Computed values

Calculations on an O atom (bonded to 2 Ga and 1 Zn; to 3 Ga without the defect; 1.62 Å from the defect) at an O vacancy (charge 0; the missing O was bonded to 2 Ga and 1 Zn; nearest metals Ga at 1.1 Å, Zn at 2.1 Å, Ga at 2.8 Å, Ga at 3.0 Å and Ga at 3.2 Å) in amorphous InGaZnO4 with r2SCAN (remark: such values missed their lab check; a learned potential made the glass) yield a ¹⁷O C_Q of 4.32 MHz and a quadrupolar asymmetry of 0.70.